Calculated properties

half-monolayer O on Mo(110), (2×1) structure with O in threefold-coordinated hollow sites, one impact of a neutral 50 eV Ar atom, incident along the normal, aimed at a point 0.1 Å from the highest atom, which is O, on a line that passes 0.10 Å from O 1.1 Å above the top and 1.65 Å from Mo at the top, slab at 0 K
functional: r²SCAN molecular dynamics
remark: one trajectory, not a mean
largest depth attained by Ar along the inward normal from the uppermost host atom (negative above it): -1.13 angstrom
minimum projectile–Mo separation during the impact: 2.14 angstrom
minimum projectile–O separation during the impact: 1.21 angstrom
maximum E<sub>recoil</sub> over all Mo atoms of the slab: 16.69 eV
maximum E<sub>recoil</sub> over all O atoms of the slab: 32.95 eV

β-Si3N4(0001) with 6.0 OH and 6.0 NH per nm², one impact of a neutral 25 eV Ar atom, incident along the normal, aimed at a point 0.1 Å from the highest Si atom, on a line that passes 0.96 Å from O 1.2 Å above the top and 1.84 Å from H 1.1 Å above the top, slab at 0 K
functional: r²SCAN molecular dynamics
remark: one trajectory, not a mean
largest depth attained by Ar along the inward normal from the uppermost host atom (negative above it): -1.21 angstrom
minimum projectile–H separation during the impact: 1.70 angstrom
minimum projectile–N separation during the impact: 2.07 angstrom
minimum projectile–O separation during the impact: 1.75 angstrom
minimum projectile–Si separation during the impact: 1.77 angstrom

bare Al(100) slab, one impact of a neutral 25 eV Ar atom, incident along the normal, aimed at a point 0.1 Å from the highest Al atom, on a line that passes 0.10 Å from Al at the top and 1.90 Å from Al 2.1 Å below the top, slab at 0 K
functional: r²SCAN molecular dynamics
remark: one trajectory, not a mean
largest depth attained by Ar along the inward normal from the uppermost host atom (negative above it): -0.41 angstrom
minimum projectile–Al separation during the impact: 1.51 angstrom
maximum E<sub>recoil</sub> over all Al atoms of the slab: 18.41 eV

bare Cu(111), one impact of a neutral 50 eV Ar atom, incident at 55° from the normal, on a line that passes 1.26 Å from Cu at the top and 0.38 Å from Cu at the top, slab at 0 K
functional: r²SCAN molecular dynamics
remark: one trajectory, not a mean
largest depth attained by Ar along the inward normal from the uppermost host atom (negative above it): -1.21 angstrom
minimum projectile–Cu separation during the impact: 1.46 angstrom
maximum E<sub>recoil</sub> over all Cu atoms of the slab: 9.07 eV

α-quartz SiO<sub>2</sub>(0001) with 9.7 geminal silanols per nm² after substituting F for 9.7 OH per nm², one impact of a neutral 25 eV Ar atom, incident along the normal, on a line that passes 1.19 Å from F 1.3 Å above the top and 1.39 Å from Si at the top, slab at 0 K
functional: r²SCAN molecular dynamics
remark: one trajectory, not a mean
largest depth attained by Ar along the inward normal from the uppermost host atom (negative above it): 0.06 angstrom
minimum projectile–F separation during the impact: 1.74 angstrom
minimum projectile–O separation during the impact: 1.85 angstrom
minimum projectile–Si separation during the impact: 1.99 angstrom
maximum E<sub>recoil</sub> over all Si atoms of the slab: 2.78 eV
maximum E<sub>recoil</sub> over all O atoms of the slab: 5.15 eV

pristine amorphous Al<sub>2</sub>O<sub>3</sub> surface, one impact of a neutral 35 eV Ar atom, incident along the normal, aimed at a point 0.1 Å from the highest atom, which is O, on a line that passes 0.10 Å from O at the top and 1.49 Å from Al 0.5 Å below the top, slab at 0 K
functional: r²SCAN molecular dynamics
remark: one trajectory, not a mean; a learned potential made the glass
largest depth attained by Ar along the inward normal from the uppermost host atom (negative above it): 0.56 angstrom
minimum projectile–Al separation during the impact: 1.91 angstrom
minimum projectile–O separation during the impact: 1.49 angstrom

bare MgO(100), one impact of a neutral 50 eV Ar atom, incident along the normal, aimed at a point 0.1 Å from the highest Mg atom, on a line that passes 0.10 Å from Mg at the top and 0.09 Å from O 2.1 Å below the top, slab at 0 K
functional: r²SCAN molecular dynamics
remark: one trajectory, not a mean
largest depth attained by Ar along the inward normal from the uppermost host atom (negative above it): -0.60 angstrom
minimum projectile–Mg separation during the impact: 1.35 angstrom
minimum projectile–O separation during the impact: 2.21 angstrom
maximum E<sub>recoil</sub> over all Mg atoms of the slab: 29.97 eV
maximum E<sub>recoil</sub> over all O atoms of the slab: 25.93 eV

initially bare TiN(100), after adding 8.4 O per nm², one impact of a neutral 25 eV Ar atom, incident along the normal, aimed at a point 0.1 Å from the highest Ti atom, on a line that passes 0.10 Å from Ti at the top and 1.90 Å from O 0.2 Å above the top, slab at 0 K
functional: r²SCAN molecular dynamics
remark: one trajectory, not a mean
largest depth attained by Ar along the inward normal from the uppermost host atom (negative above it): -1.31 angstrom
minimum projectile–N separation during the impact: 3.26 angstrom
minimum projectile–O separation during the impact: 2.24 angstrom
minimum projectile–Ti separation during the impact: 1.53 angstrom
maximum E<sub>recoil</sub> over all Ti atoms of the slab: 14.21 eV
maximum E<sub>recoil</sub> over all N atoms of the slab: 2.62 eV